| Compound | Symmetry | Case | Method | Remark | Result |
|---|---|---|---|---|---|
| amorphous In-Ga-Zn oxide (In:Ga:Zn = 3:2:1) | - | In atom (with a share of the trapped electrons; neighbours O at 2.10, 2.16 and 2.22 Å; nearest metal In at 2.90 Å; 1.87 Å from the defect) at an O vacancy (charge 0; the missing O was bonded to 3 In; nearest metals In at 1.9 Å, In at 1.9 Å, In at 2.5 Å, In at 3.0 Å and Ga at 3.4 Å) | LAK ΔSCF on r2SCAN geometries | not checked against measurements; a learned potential made the glass | core-level In 3d binding-energy shift (relative to its element's mean in the defect-free film) -0.11 eV |
| pristine (111) facet of Pd | - | ordered monolayer of the carboxylic acid C11H5F17O2 (R-COOH → RCOO* + ½ H2, R = 1H,1H,2H,2H-perfluorodecyl) | rev-vdW-DF2 | not checked against measurements; r2SCAN+rVV10's magnetism here may be an artefact; a small difference, which magnifies errors; at one density or more, without spin, though the layer may be magnetic | reaction energy per added molecule (on going from 2.54 to 3.05 per nm², negative if favourable) -1.1 eV |
| CHCHCHCHC(ads) → CHCHCHC(ads) + CH(ads) on HfSi(210) (Si termination, cell axes b < c < a) | - | - | optB88-vdW//rev-vdW-DF2 | not checked against measurements | reaction energy (each species adsorbed separately) 0.10 eV |
| polar orthorhombic (Pca21) HfO2 with La on 6.25% of the cation sites and compensating vacancies on 1.56% of the O sites, with the dopants filling adjacent cation planes in turn, normal to the polar phase's b axis | - | variable-cell relaxation to zero stress, Hf30La2O63 supercell | DFT (r2SCAN) | - | mean static permittivity (at fixed strain) 23.3; static permittivity along the long axis a (at fixed strain) 20.6; static permittivity along b (at fixed strain) 24.8; static permittivity along the polar axis c (at fixed strain) 24.6 |
| ordered Hf0.5Zr0.5O2 | P21 | barium replacing hafnium (Ba(Hf)), atomically ordered alloy, each species in equilibrium with its pure elemental phase | rev-vdW-DF2 with HSE06 band edges | not converged with the cell's size; not checked against measurements | formation energy with Fermi level in mid gap 5.39 eV; most stable charge with Fermi level in mid gap -2 e |
| gaseous Te(iPr)F | - | name: fluoro(isopropyl)tellurium | G0W0@ωB97X-D3(BJ)//ωB97X-D3(BJ) | not checked against measurements | binding energy of occupied level 14 (counted from the highest, with levels of like energy grouped) 25.6 eV; binding energy of occupied level 15 (counted from the highest, with levels of like energy grouped) 35.4 eV |
| *AlH3F → *AlH3 + *F on the Al/Ru-terminated RuAl(110) facet | - | - | harmonic transition-state theory on RPBE//rev-vdW-DF2 | - | log10 of the forward rate constant in s⁻¹ (200 °C) 8.0; log10 of the forward rate constant in s⁻¹ (300 °C) 9.2; log10 of the forward rate constant in s⁻¹ (400 °C) 10.0; log10 of the backward rate constant in s⁻¹ (300 °C, per site at unit coverages) 13.1 |
| adlayer of TiCp on Si/Ti-terminated Ti5Si3(0001) | - | lateral cell area: 1.44 nm² | r2SCAN+rVV10//rev-vdW-DF2 | not checked against measurements; run without spin, with rev-vdW-DF2's change with spin added | mean formation energy per adsorbate (2.1 per nm², against Ti(s), CH4(g) and H2(g)) 3.80 eV; mean formation energy per adsorbate (3.5 per nm², against Ti(s), CH4(g) and H2(g)) 4.29 eV |
| Al atom dissolved interstitially in amorphous W2N | - | geometry-optimized from the largest cavities, site average | PBEsol on r2SCAN geometries | not checked against measurements; a learned potential made the glass; the glass settled further at some sites; an estimate, as the glass settled further at some sites | solution energy (against bulk Al) -0.26 eV |
| B1 magnesia | - | nickel replacing magnesium (Ni(Mg)), total magnetic moment 1 μB for q = +1 and 2 μB for q = 0 | HISS | - | mass-weighted displacement ΔQ between the charge states (+1/0) 1.63 amu^½ Å; largest displacement of an atom between the charge states (+1/0) 0.18 Å |
| oxygen interstitial defect in amorphous In-Ga-Zn oxide of metal composition In:Ga:Zn = 3:1:1 | - | site hosting a peroxo group at defect charge 0, one O neighboring Zn at 1.99 Å and In at 2.18 Å, its partner three In at 2.15, 2.24 and 2.64 Å, Fermi level at the bottom of the conduction band, with respect to 1/2 O2 | DD-PBE0 | a learned potential made the glass; not checked against measurements, and a related check on crystals missed; one site in one model; includes a lasting rearrangement of the glass | formation energy (charge -2) -1.05 eV |
| reaction in which HF, acting with the H3O⁺ cation, splits the Ge–O bond of GeF3–OSi(OH)3 (a cluster model of germanium silicate) in water | - | associative mechanism, 3 additional explicit waters, preformed etchant complex at 1 mol/L | ωB97M-V/SMD//B3LYP-D4 | this method missed its lab check; in ωB97M-V/SMD it lies below a neighboring minimum, so is no barrier from that side | Gibbs energy of the fourth transition state relative to the separated reactants (H transfer, 25 °C) -20.2 kJ/mol |
| antiferrodistortive STO | - | osmium replacing titanium (Os(Ti)), charge +2, spin 1, about C1 symmetry, nucleus: O with 1 Os at 1.93 Å, 1 Ti at 2.06 Å and 2 Sr at 2.74 to 2.77 Å, 1.93 Å from the atom with the most spin | hybrid DFT (HSE06) | some of the distortion may be the host's own | isotropic ¹⁷O hyperfine coupling a -4.71 MHz; axial ¹⁷O hyperfine coupling b (A∥ = a + 2b) 6.72 MHz; quadrupole coupling eQVzz/h of ¹⁷O -4.75 MHz; field-gradient asymmetry η 0.01; net spin on the atom (in its Voronoi cell) 0.161 electrons; net s spin on the atom (in its PAW sphere) 0.002 electrons |
| gaseous InH2(OEt) | - | name: ethoxodihydridoindium | binary-encounter-Bethe (BEB) theory on G0W0 levels//ωB97X-D3(BJ) | not checked against measurements | total electron-impact ionization cross section at 70 eV 12.9 Å²; total electron-impact ionization cross section at 100 eV 12.8 Å²; total electron-impact ionization cross section at 200 eV 10.5 Å²; total electron-impact ionization cross section at 500 eV 6.37 Å²; total electron-impact ionization cross section at 1000 eV 3.93 Å² |
| [Co(C2H4NO2)(OH)(H2O)3]+ (solvent: water) | - | octahedral, singlet, ligand bound by 1 amine N and 1 carboxyl O; ligand, in any protonation state: glycinate | B3LYP-D4/C-PCM with 12 explicit outer waters | - | mean bond length from Co to the ligand's carboxyl O 1.885 Å; mean bond length from Co to the ligand's amine N 1.923 Å; mean bond length from Co to hydroxide 1.883 Å; mean bond length from Co to water 1.967 Å; number of hydrogen bonds donated to the outer waters 8; number of hydrogen bonds accepted from the outer waters 4 |
| amorphous In-Zn mixed oxide with a molar In-to-Zn ratio of 1:5 | - | Zn atom (with a share of the trapped electrons; neighbours O at 1.92, 2.01 and 2.01 Å; nearest metal In at 2.52 Å; 1.91 Å from the defect) at an O vacancy with one H 3.5 Å away (charge -1; as H on metal; the missing O was bonded to 1 In and 3 Zn; the metals nearest to the vacant site are In at 1.6 Å, Zn at 1.9 Å, Zn at 2.6 Å, Zn at 2.6 Å and Zn at 3.0 Å) | HSE06 ΔSCF on r2SCAN geometries | not checked against measurements; a learned potential made the glass; metals trap two of the electrons, and in HSE06 such forms are almost never as stable as charge +1; includes a lasting rearrangement of the glass; without the cell's charged background, about 0.2 eV higher per unit of positive charge | core-level Zn 2p binding-energy shift (relative to its element's mean in the defect-free film) 0.39 eV |
| amorphous Ga-Zn mixed oxide with a molar Ga-to-Zn ratio of 5:1 | - | Ga atom (bonded to 4 O; 3.03 Å from the defect) at interstitial H (charge -1; as a hydroxyl; nearest metals Ga at 2.4 Å, Ga at 2.6 Å, Zn at 2.7 Å, Ga at 3.0 Å and Ga at 3.2 Å) | DFT (r2SCAN) | not checked against measurements; a learned potential made the glass; metals trap two of the electrons; includes a lasting rearrangement of the glass; without the cell's charged background, about 0.2 eV higher per unit of positive charge; with the core hole its sign may differ | initial-state Ga 1s binding-energy shift (relative to its element's mean in the defect-free film) -0.19 eV; initial-state Ga 1s binding-energy shift (relative to the same atom without the defect) -0.19 eV |
| hydroxylated alpha-Al2O3 (0001) surface with 15.3 bridging OH groups per square nanometre | - | reaction O-H* + Ga2Cl6 → O-Ga2Cl5* + HCl (first ligand exchange), lateral cell area of 1.37 nm² | ωB97M-V//r2SCAN+rVV10 | not checked against measurements | reaction energy (from the separated reactants to the separated products, at the best site found) -1.76 eV |
| an extra V atom in amorphous Ru46W28N26 | - | relaxed from the largest voids, mean over sites | DFT (r2SCAN) | not checked against measurements; a learned potential made the glass; the glass settled further at some sites | solution energy (against bulk V) -0.99 eV |
| atomic N overlayer on the Si-terminated (10-12) facet of NbSi2 | - | 9.8 N atoms per nm² | BEEF-vdW on rescaled rev-vdW-DF2 geometries | the same calculation in rev-vdW-DF2 missed its lab check on pure metals; the layer reconstructs the surface, and other reconstructions may be lower | mean adsorption energy per N atom (N taken from gaseous NH3 minus 3/2 H2, negative if exothermic) 0.13 eV |
| addition of H2O to aqueous [Bi(C2H5O7P2)(H2O)4] with loss of H⁺ to form [Bi(C2H5O7P2)(OH)(H2O)4]⁻ | - | ligand, in any protonation state: 1-hydroxyethane-1,1-diphosphonate | ωB97M-V/C-PCM//B3LYP-D4 with no outer waters and a literature proton hydration energy | the same calculation in ωB97M-V/SMD missed its lab check | pKa at 25 °C 4.9 |
| AlN(0001), with three F for every four top Al atoms | - | etch step *AlF + HCl(g) → *AlF-Cl + H (on 1 N), where Cl is shared with Al (HCl splitting its H-Cl bond), at a site with one Al that starts bonded to F at 1.67, N at 1.91, N at 1.93 and N at 1.93 Å, 1.00 nm² cell | RPBE//r2SCAN+rVV10 | not checked against measurements; a higher saddle may lie on the way; a lower path may exist; the molecule first splits at other atoms; the polar slab has an unscreened field; the product isn't quite the equation's; the saddle covers only a later part of the step; the saddle covers only part of the step | reverse barrier (from an intermediate) 1.01 eV |
| Rh | Fm-3m | step along [001] on the (110) surface, unreconstructed, one layer high, from the vicinal (320) surface with terraces 6.7 Å wide | r2SCAN+rVV10 on rescaled PBEsol geometries | run without spin, though a magnetic state lies lower; rough, as it depends on the slab's thickness; such dipoles came out smaller than the few measured ones | step dipole moment per period (positive if it lowers the work function) 0.010 D |
| hydroxylated m-HfO2(-111) (2.3 terminal + 2.3 bridging OH nm⁻²) | - | recoil ejection of Hf from the surface, kick along the outward normal to the Hf atom, which has 6 Hf-O bonds to the surface and lies 2.28 Å below the highest atom, 1.31 nm² cell at 0 K, one trajectory after a recoil of 22.24 eV, the departing fragment being the kicked atoms with any ligands that hung on them, less any that have broken away | r2SCAN molecular dynamics | may be off, as the trajectory didn't conserve energy well | force pulling the departing fragment back (at 11.8 fs) 6.97 eV/Å; force pulling the departing fragment back (at 22.3 fs) 7.98 eV/Å; force pulling the departing fragment back (at 34.3 fs) 7.62 eV/Å; force pulling the departing fragment back (at 49.3 fs) 5.05 eV/Å; force pulling the departing fragment back (at 65.8 fs) 3.71 eV/Å; force pulling the departing fragment back (at 85.3 fs) 5.71 eV/Å |
| pristine Cu(111) after an uptake of 6.1 O atoms nm⁻² | - | recoil ejection of O from the surface, topmost O, bonded to 3 Cu atoms of the slab, initial velocity along the outward normal, 0.66 nm² supercell, T = 0 K | r2SCAN molecular dynamics | this method missed its lab check on differences between elements' cohesive energies; from the kinematics of one elastic head-on hit from behind, so not a sputtering threshold | minimum He ion energy to give the threshold recoil 7.29 eV; minimum Ne ion energy to give the threshold recoil 4.73 eV; minimum Ar ion energy to give the threshold recoil 5.71 eV; minimum Kr ion energy to give the threshold recoil 8.66 eV; minimum Xe ion energy to give the threshold recoil 12.0 eV; minimum electron energy to give the threshold recoil 33.0 keV |
| wurtzite zinc(II) oxide | - | silver–nitrogen complex (Ag(Zn)–N(O)), charge state -1, C_3v symmetry | RPBE at r2SCAN's lattice | - | mean distance from N to 3 Zn neighbours (for the defect's N) 1.910 Å |
| the gas-phase ion-pair formation e⁻ + SiF3(OtBu) → SiF2(OtBu)⁺ + F⁻ + e⁻ | - | - | CCSD(T)//ωB97X-D3(BJ) | not checked against measurements | thermochemical threshold energy at 0 K 11.20 eV |
| amorphous InGaZnO4 with 6.9 OH per nm² | - | band of the rock of CH3 bonded to Si (the highest in wavenumber of 3 such; 2 modes per cell) at the reacting site before the step O-H* + O-SiMe2(NMe2)* → (O)2SiMe2* + HNMe2 (earlier: SiMe2(NMe2)2 binds at O-H and loses NMe2 as HNMe2), 1.2 nm² cell | r2SCAN+rVV10 | not checked against measurements; one small patch, and a learned potential made the glass | infrared intensity (per cell, field normal to the surface) 1.2 km/mol |
| zinc-blende boron arsenide | - | manganese replacing boron (Mn(B)), most stable configuration of each charge state | hybrid DFT (HSE06) | not checked against measurements | transition level above valence band (0/-1) 0.48 eV; pressure coefficient of the transition level's height above the valence band (0/-1) 6 meV/GPa; pressure coefficient of the transition level's depth below the conduction band (0/-1) -13 meV/GPa |
| the gas-phase ion-pair formation e⁻ + Y(NH2)(NEtMe)2 → Y(NEtMe)2⁺ (rearranged) + NH2⁻ + e⁻ | - | - | ωB97M-V//ωB97X-D3(BJ) | not checked against measurements | thermochemical threshold energy at 0 K 8.35 eV |
| germanium (100)-(2×1) whose dimers each carry one OH and one hydrogen, with all OH on one side of the row | - | recoil ejection of H from the surface, PKA: H with 1 H–Ge bond to the surface, depth from topmost atom: 0.66 Å, direction: outward normal, cell: 1.28 nm², temperature: 0 K | DFT (r2SCAN) | this method missed its lab check on differences between elements' cohesive energies | frozen-atom removal energy (to take neutral H far away with every atom frozen) 3.15 eV |
| wurtzite gallium(III) nitride | - | sulfur–vacancy complex (S(N)–V(N)), charge +1, spin 1/2, about C1 symmetry, nucleus: S with 4 Ga at 2.26 to 2.34 Å, part of the defect, 3.61 Å from the atom with the most spin | PBEsol on HSE06 geometries | - | quadrupole coupling eQVzz/h of ³³S -3.45 MHz; net spin on the atom (in its Voronoi cell) 0.002 electrons |